With PW6B95-D3(BJ)//ωB97X-D3(BJ), we obtain for the gas-phase ligand exchange Ru(acac)2(CO)2 + SiH(CH3)3 → RuH(acac)(CO)2 + Si(CH3)3(OC(CH3)(CHC(CH3)(O))) (acac: acetylacetonate) (remark: not checked against measurements) an enthalpy change from reactants to products at 298 K of 5.3 kJ mol⁻¹.

Calculations on the oxidative addition reaction IrH(PF3)3 + Si2H6 → IrH(SiH3)2(PF3)3 in the gas phase with ωB97M-V//ωB97X-D3(BJ) (remark: this method missed its lab check on transition metals' reaction enthalpies) yield an enthalpy change from reactants to products at 298 K of -205.2 kJ mol⁻¹, a reaction Gibbs energy Δ_rG at 100 °C and 1 bar of -131.6 kJ mol⁻¹, a reaction Gibbs energy Δ_rG at 200 °C and 1 bar of -111.6 kJ mol⁻¹, a reaction Gibbs energy Δ_rG at 300 °C and 1 bar of -91.6 kJ mol⁻¹ and a reaction Gibbs energy Δ_rG at 400 °C and 1 bar of -71.8 kJ mol⁻¹.

Calculations on the gas-phase reaction SiH(CH3)3 + H2 → SiH2(CH3)2 + CH4 with PBE0-D3(BJ)//ωB97X-D3(BJ) yield an enthalpy change from reactants to products at 298 K of -13.0 kJ mol⁻¹.

Calculations on the gas-phase ligand exchange Ti(CH3)2Cp2 + Si2H6 → TiH(CH3)Cp2 + CH3SiH2SiH3 with PBE0-D3(BJ)//ωB97X-D3(BJ) (remark: not checked against measurements) yield an enthalpy change from reactants to products at 298 K of -31.8 kJ mol⁻¹.

With CCSD(T)//ωB97X-D3(BJ), we obtain for the metathesis reaction RhCl(CO)2 + GeH4 → RhH(CO)2 + GeH3Cl in the gas phase (remark: not checked against measurements) an enthalpy change from reactants to products at 298 K of 21.2 kJ mol⁻¹.

With ωB97M-V//ωB97X-D3(BJ), we obtain for the gas-phase reaction Sn(CH3O)Cl + CH3OH → Sn(CH3O)2 + HCl an enthalpy change from reactants to products at 298 K of 66.7 kJ mol⁻¹, a reaction Gibbs energy Δ_rG at 100 °C and 1 bar of 73.2 kJ mol⁻¹, a reaction Gibbs energy Δ_rG at 200 °C and 1 bar of 75.3 kJ mol⁻¹, a reaction Gibbs energy Δ_rG at 300 °C and 1 bar of 77.3 kJ mol⁻¹ and a reaction Gibbs energy Δ_rG at 400 °C and 1 bar of 79.3 kJ mol⁻¹.

Calculations on the gas-phase reaction Ta(CH3O)2Cl3 + CH3OH → Ta(CH3O)3Cl2 + HCl with PBE0-D3(BJ)//ωB97X-D3(BJ) (remark: the same calculation in ωB97M-V missed its lab check on transition metals' reaction enthalpies) yield an enthalpy change from reactants to products at 298 K of -1.3 kJ mol⁻¹.

Calculations on the gas-phase protolysis Pt(CH3)(cod)F + HF → Pt(cod)F2 + CH4 (cod: 1,5-cyclooctadiene) with ωB97M-V//ωB97X-D3(BJ) (remark: this method missed its lab check on transition metals' reaction enthalpies) yield an enthalpy change from reactants to products at 298 K of -23.9 kJ mol⁻¹, a reaction Gibbs energy Δ_rG at 100 °C and 1 bar of -19.0 kJ mol⁻¹, a reaction Gibbs energy Δ_rG at 200 °C and 1 bar of -17.6 kJ mol⁻¹, a reaction Gibbs energy Δ_rG at 300 °C and 1 bar of -16.1 kJ mol⁻¹ and a reaction Gibbs energy Δ_rG at 400 °C and 1 bar of -14.4 kJ mol⁻¹.

Calculations on the gas-phase ligand exchange SiF4 + Si(CH3)3(N(CH3)2) → SiF3N(CH3)2 + SiF(CH3)3 with r2SCAN-D4//ωB97X-D3(BJ) (remark: not checked against measurements) yield an enthalpy change from reactants to products at 298 K of -33.1 kJ mol⁻¹.

With ωB97M-V//ωB97X-D3(BJ), we obtain for the gas-phase silylation Ir(acac)(CO)2 + Si2Cl6 → Ir(SiCl3)(CO)2 + SiCl3OC(CH3)(CHC(CH3)(O)) (acac: acetylacetonate) (remark: not checked against measurements; an atom bridges the metal and another atom in the product) an enthalpy change from reactants to products at 298 K of 25.6 kJ mol⁻¹, a reaction Gibbs energy Δ_rG at 100 °C and 1 bar of 17.6 kJ mol⁻¹, a reaction Gibbs energy Δ_rG at 200 °C and 1 bar of 15.3 kJ mol⁻¹, a reaction Gibbs energy Δ_rG at 300 °C and 1 bar of 12.8 kJ mol⁻¹ and a reaction Gibbs energy Δ_rG at 400 °C and 1 bar of 10.3 kJ mol⁻¹.

With CCSD(T)//ωB97X-D3(BJ), we obtain for the gas-phase silylation reaction RuCl4 + SiHCl3 → Ru(SiCl3)Cl3 + HCl (remark: not checked against measurements; a ground state's spin is unsure) an enthalpy change from reactants to products at 298 K of -63.3 kJ mol⁻¹.

Calculations on the gas-phase reaction Sn(CH3)4 + HCl → Sn(CH3)3Cl + CH4 with PBE0-D3(BJ)//ωB97X-D3(BJ) yield an enthalpy change from reactants to products at 298 K of -131.0 kJ mol⁻¹.